DFT results

## Ag<sub>3</sub>HgSe<sub>2</sub> in No. 155
HSE results
computed band gap: 0.00 eV

## Fe<sub>5</sub>PtPdNi in No. 38
GGA-PBEsol results
magnetic moment: 1.82 μB/atom

## Hf<sub>2</sub>TaSe<sub>6</sub> in No. 148, -0.8% equibiaxial strain in (0001)
r²SCAN+D3(BJ) results
density of states within about 0.2 eV of the Fermi level: 0.383 states/eV per atom
energy relative to the unstrained cell: 1.577 meV/atom
mean in-plane stress, positive in tension: -1.295 GPa

## C<sub>4</sub>Br<sub>4</sub>S<sub>3</sub> in No. 2, 3 GPa
GLLB-SC results
electron effective mass: 1.27 m_e

## Zr<sub>3</sub>Pt<sub>2</sub>NiGe<sub>3</sub> in No. 156, +1% equibiaxial strain in (11-20)
PET-OMAD-S (machine-learned potential) results
energy relative to the unstrained cell: 2.670 meV/atom
mean in-plane stress, positive in tension: 2.310 GPa

## WNb<sub>2</sub>O<sub>6</sub> in No. 5, lattice parameters set to WTi<sub>2</sub>O<sub>6</sub> values
GGA-PBEsol results
mean distance to the nearest neighbour: 1.872 Å
mean distance from the Nb site to its 4 nearest neighbours: 1.882 Å

## AgCuBi in No. 139
HSE results
remark: doubtful: it includes the strain energy of another functional's geometry
formation energy: 0.07 eV/atom

## KGaGeO4 in I-4, I-4 order with 100% unlike pairs
HSE results
computed band gap: 5.39 eV

## Mo<sub>2</sub>RuCo in No. 123
r²SCAN results
volume: 13.7 Å³/atom

## HfTiV<sub>2</sub>N<sub>4</sub> in No. 25
r²SCAN results
lattice constant a: 3.025 Å
lattice constant b: 4.276 Å
lattice constant c: 6.006 Å
density: 8.213 g/cm³
mean distance to the nearest neighbour: 2.081 Å
shortest distance from Ti to its first shell of neighbours: 2.057 Å

## C<sub>14</sub>H<sub>12</sub>Ag<sub>2</sub>F<sub>6</sub>N<sub>4</sub>S<sub>4</sub> in No. 2
rVV10 results
lowest optical phonon at the zone centre (negative if imaginary): 33.20 cm⁻¹

## Hf<sub>5</sub>Cd<sub>4</sub>Al in No. 123, +1% equibiaxial strain in (001)
HISS results
computed band gap: 0.00 eV